compound & space group & functional & result \\
\hline
Ca$_3$PdGa$_3$ & No. 12 & r2SCAN meta-GGA & colour CIELAB (L*) 80; colour CIELAB (a*) 1; colour CIELAB (b*) 3; colour CIELAB (C*) 3 \\
Sc3MgRh2 & P4/mmm & r2SCAN meta-GGA & resistivity times mean free path along worst axis 18.7 ×10⁻¹⁶ Ω m² \\
rock-salt holmium monotelluride & - & r2SCAN+rVV10 & unscreened plasma energy of free electrons 6.11 eV; lowest plasmon 14.13 eV; plasmonic quality −ε1/ε2 at 633 nm 0.80; sunlight absorbed by an opaque piece 40 %; daylight through a 10 nm film 72 %; mean interband ε2 from 800 to 2500 nm 2.3 \\
Li$_3$AgPu$_2$Se$_6$ & No. 12 & r2SCAN meta-GGA & largest spin moment within a sphere 4.27 μB \\
TeSe$_2$ & No. 5 & r2SCAN+rVV10 & volume 28.8 Å³ per atom \\
BiSbP & No. 2 & r2SCAN+rVV10 & reflectance (450 nm) 61 %; reflectance (550 nm) 61 %; reflectance (633 nm) 58 %; reflectance (650 nm) 58 % \\
BiNiO(AsO$_4$) & No. 2 & r2SCAN+U & mean Bader charge (Bi) 1.96 e; mean Bader charge (Ni) 1.40 e; mean Bader charge (As) 2.82 e; mean Bader charge (O) -1.23 e \\
Y$_3$ScGa$_2$ & No. 72 & r2SCAN meta-GGA & mean Bader charge (Y) 1.31 e; mean Bader charge (Sc) 1.11 e; mean Bader charge (Ga) -2.52 e \\
CeZnIn & No. 194 & r2SCAN meta-GGA & electrons per atom (filled shells, In 5s) 1.3; band centre from the Fermi level (filled shells, In 5s) -5.57 eV; electrons per atom (filled shells, In 5p) 2.7; band centre from the Fermi level (filled shells, In 5p) -1.64 eV \\
Mn$_2$ZnGa$_2$ & No. 12 & r2SCAN meta-GGA & nearest neighbours (Zn–Ga) 2.48 Å; nearest neighbours (Mn–Mn) 2.65 Å \\
ScZr$_4$Se$_8$ & No. 166 & r2SCAN meta-GGA & bulk modulus 57 GPa \\
Sr$_4$PdPt & No. 123 & r2SCAN meta-GGA & formation energy -0.57 eV per atom \\